Calculated properties

Crystal	Space group	Method	Result
Li2WO4-IV	C2/c	r²SCAN+rVV10	density ρ 6.29 g/cm³; cohesive energy (E_coh) 5.72 eV atom⁻¹
Zr2HCl6	Amm2, #38	optB86b-vdW	ΔHf -1.71 eV atom⁻¹